Q: What does PET-OMat-S (machine-learned potential) give for LaAu2SbAs in P4/nmm (remark: without LO-TO splitting)?
A: The top zone-centre optical mode is 177 1/cm.